| formula | space group | system | theory | result |
|---|---|---|---|---|
| Hg3Zn2Te5 | Imm2 | (100) surface, 4.5 Å film | PBEsol | surface energy 0.19 J/m^2 |
| GaIn8Mg6 | R-3 | V_In^× center (next to 1 Ga, 7 In and 5 Mg), 30-atom cell | LDA | density of states within about 0.4 eV of the Fermi energy 0.413 states/eV per atom |
| ScAlN2 | P2/m | neutral Sc vacancy (site 2 of 3), 32-atom cell, from the pure elements | r2SCAN+rVV10 | E_f 9.84 eV |
| GaIn3PSb3 | R3m | (11-20) slab, 8.8 Å film | PBEsol | electron affinity (EA) 3.89 eV |
| InRh2Ta2 | - | (001) surface slab, about 8 Å thick (on the ordered crystal's own axes) | PBEsol+SOC | density of states within about 0.2 eV of the Fermi energy 1.146 states/eV per atom |
| double perovskite PtZnLa2O6 | - | - | r2SCAN | computed band-gap energy 2.10 eV |
| BiKSeTe | R3m | (11-20) slab, 10.9 Å film | HSE06 | ionisation energy 4.82 eV |
| BiPd4Pt4 | I4/mmm | - | PBEsol | mean atomic volume 15.7 A^3/atom |